Simulation summary

r2SCAN+rVV10 run on TaSnSSe3 in Pm, sheet, 4 layers (remark: doubtful) finished: electron work function = 5.3 eV
PBEsol run on IrSr2N2 in I4/mmm, tetragonal finished: density of states within about 0.2 eV of the Fermi energy = 0.649 states/eV per atom, G_Hill = 42.89 GPa, E_Hill = 108.7 GPa, elastic constant C11 = 119.6 GPa, elastic constant C12 = 49.87 GPa, elastic constant C13 = 42.56 GPa
GAM run on Mg2Pb3BaF12 in Amm2, orthorhombic (remark: doubtful: it includes the strain energy of another functional's geometry) finished: heat of formation = -3.0 eV atom⁻¹
HSE06 run on Rh3IrMg4 in R-3m, rhombohedral, (10-10) surface, d_slab = 5.0 Å finished: density of states within about 0.2 eV of the Fermi energy = 0.466 states/eV per atom
HSE06 run on Zn8Ni4La in C2/m, monoclinic, Mg(Zn) defect (10-fold site), 1 of 16 replaced finished: density of states within about 0.4 eV of the Fermi energy = 0.428 states/eV per atom
vdW-DF3-opt2 run on GaAgSTe in Cc, monoclinic, In(Ga) defect, 1 of 8 replaced (remark: doubtful: it includes the strain energy of another functional's geometry) finished: substitution energy = 0.2 eV
HSE06 run on Cu3SbS4 in Pmn21, Si substituting for Sb, 1 in 4 finished: density of states within about 0.4 eV of the Fermi energy = 0.268 states/eV per atom
PBEsol run on RuMoGe in P-6m2, hexagonal, (11-20) surface, d_slab = 6.3 Å finished: surface energy σ = 2.5 J/m²
r2SCAN run on HfTi2Ga2 in P4/mbm, (100) surface, 7.2 Å film finished: mean nearest-neighbor separation = 2.661 Å, slab thickness between the outermost nuclei = 5.894 Å, min. internuclear distance = 2.584 Å
DD-RSH-CAM run on Mg5SSe4 in Immm, orthorhombic, As(S) defect, 1 of 7 replaced finished: calculated gap between the highest occupied and lowest unoccupied levels = 1.444 eV, net spin magnetisation per cell = 1 Bohr magnetons, maximum site-projected spin moment = 0.436 Bohr magnetons
HSE06 run on NiCaO3 in I4/mcm, tetragonal, (100) surface, d_slab = 7.6 Å finished: magnetic moment per atom = 0.3 μB per atom
HSE06 run on ZnBeMgTe3 in P3m1, trigonal, (11-20) surface, d_slab = 4.2 Å finished: mean nearest-neighbor separation = 2.503 Å, slab thickness between the outermost nuclei = 2.859 Å, min. internuclear distance = 2.361 Å
PET-OMat-S (machine-learned potential) run on GaZn3Pt4 in I4/mmm, tetragonal finished: G_Hill = 62.54 GPa, E_Hill = 167.5 GPa, elastic constant C11 = 242.7 GPa, elastic constant C12 = 148.6 GPa, elastic constant C13 = 138.6 GPa, elastic constant C33 = 226.8 GPa
PBEsol run on MoWTaSi6 in I4mm, tetragonal finished: density of states within about 0.4 eV of the Fermi energy = 0.208 states/eV per atom
PET-MAD-S 1.6 (machine-learned potential) run on Ti2ScN2 in Immm, orthorhombic, (010) surface, d_slab = 10.3 Å finished: surface energy σ = 2.0 J/m²
DD-r2SCANH run on Al2Ga5ScN8 in Cm, monoclinic, v(N)[0] defect (site 1 of 8), periodic cell with 32 atoms finished: calculated gap between the highest occupied and lowest unoccupied levels = 1.572 eV, net spin magnetisation per cell = 1 Bohr magnetons, maximum site-projected spin moment = 0.167 Bohr magnetons
PET-MAD-S 1.6 (machine-learned potential) run on Sn2AuPd9 in P4/mmm, tetragonal, Sn(Pd)[0] defect (site 1 of 4), 24-site supercell, all Δμ = 0 relative to the elemental phases finished: E_form = -1.3 eV
r2SCAN run on MoWNbTa in P4mm, tetragonal, (110) surface, d_slab = 4.5 Å finished: electron work function = 4.6 eV
r2SCAN+D3(BJ) run on CaBiO2I in I4mm, (100) surface, 6.0 Å film finished: surface energy σ = 1.0 J/m²
PBEsol run on SnSr2BaN in P2/m, monoclinic, Rb(Ba) defect, 1 of 6 replaced finished: substitution energy = 2.1 eV
r2SCAN run on Bi2CdCa2 in Cmc21, orthorhombic, (100) surface, d_slab = 9.5 Å finished: surface energy σ = 0.7 J/m²
r2SCAN+D3(BJ) run on VSiTe in P4/nmm, tetragonal, sheet, 1 layer thick finished: heat of formation = -0.3 eV atom⁻¹
HSE06+D3(BJ) run on Ga4Se3S in Pmn21, orthorhombic, v(Ga)[0] defect (site 4 of 4), periodic cell with 32 atoms finished: calculated gap between the highest occupied and lowest unoccupied levels = 0.000 eV
PBEsol run on AuY6Se5 in C2/m, monoclinic finished: density of states within about 0.4 eV of the Fermi energy = 0.405 states/eV per atom, G_Hill = 42.16 GPa, E_Hill = 107.7 GPa, ν_VRH = 0.277, longitudinal sound velocity v_l (polycrystalline) = 4.535 km/s, shear sound speed (polycrystalline) = 2.518 km/s